Formula; Space group; System; Method; Result
Sb2AsTe; R-3m; -; PBEsol+SOC; DOS within ~0.4 eV of E_F 0.542 states/eV per atom
LiMn3C; Pm-3m; -; SevenNet-l3i5 (machine-learned potential); bulk modulus K 183 GPa
Tl2O6BrCl; R3m; -; HSE06 hybrid DFT; volume per atom 19.3 Å³ per atom
Co2Pt7; P-31m; -; MACE-MPA-0 (machine-learned potential); ΔE_f -0.05 eV per atom
orthorhombic CoMnSi; Pnma, no. 62; +1% (001) biaxial strain; r2SCAN meta-GGA; net magnetic moment μ 1.31 Bohr magnetons per atom
Al₄As₃Ga₂Sb₃; P3m1, no. 156; -; r2SCAN meta-GGA; calculated E_gap 0.19 eV
Mo₃S₆Te₂Zr; P3m1, no. 156; -; optB86b-vdW; DOS within ~0.4 eV of E_F 0.218 states/eV per atom
Ga₁₂Hf; Fm3̄m, no. 225; -; WC+SOC; DOS within ~0.4 eV of E_F 0.415 states/eV per atom
Bi₄STe₂; R3̄m, no. 166; lattice fixed to that of Sb₄Te₂S; rVV10; "elastic constant C44 35.49 GPa; VRH Poisson's ratio 0.313"
CoPd4Ga5; P4/mmm; on the lattice of CoPd4Al5; DFT (PBEsol); "average nearest-neighbor distance 2.585 Å; average Ga-site bond length (first coordination sphere) 2.685 Å"
CdLiRbSe₂; I4̄m2, no. 119; -; DD-RSH-CAM; calculated E_gap 3.05 eV
CoCu₆; R3̄m, no. 166; -; r2SCAN meta-GGA; calculated E_gap 0.00 eV
Cd₅Cu₄Mn; P4/mmm, no. 123; -; DFT (PBEsol); net magnetic moment μ 0.35 Bohr magnetons per atom
Cu₂Ni; P3̄m1, no. 164; -; r2SCAN meta-GGA; ΔE_f 0.02 eV per atom
AgCuIn₆Ni₄; P2/m, no. 10; uniaxial strain ∥ [100]: +1.6%; vdW-DF2; DOS within ~0.4 eV of E_F 0.459 states/eV per atom
lutetium dicarbide; C2/m, no. 12; -; r2SCAN meta-GGA; θ_D^el 398.0 K
titanium nitride bromide; R3̄m, no. 166; +1.5% (0001) biaxial strain, out-of-plane dimension fixed; GW (G0W0 from HSE06); calculated smallest valence-to-conduction band gap at the same k-point 2.653 eV
carbon disulphide; Cmce, no. 64; -; r²SCAN+D3(BJ); volume per atom 25.8 Å³ per atom
ordered SrHf₀.₅Ti₀.₅O₃; I4/m, no. 87; -; HSE06 hybrid DFT; "unit-cell parameter a 5.619 Å; length of lattice vector c 8.037 Å; density ρ 6.512 g/cm3; average nearest-neighbor distance 2.102 Å; d_min(Sr–first shell) 2.629 Å; largest Sr–ligand distance in the first coordination shell 3.038 Å"
Co₂NiSi₅Ti; P3m1, no. 156; -; SCAN; ΔE_f -0.49 eV per atom
C₄MoTi₃; R3̄m, no. 166; -; BEEF-vdW; ΔE_f -0.68 eV per atom
Au₂CoGaSc₄; R3̄m, no. 166; -; DFT (PBEsol); bulk modulus K 112 GPa
ordered Ga₀.₇₅Al₀.₂₅Te₀.₂₅Se₀.₇₅; P3m1, no. 156; +0.5% (0001) biaxial strain; HSE06+D3; volume per atom 26.7 Å³ per atom
La₄MnN₄Pd; Cmmm, no. 65; -; HSE03; calculated E_gap 0.00 eV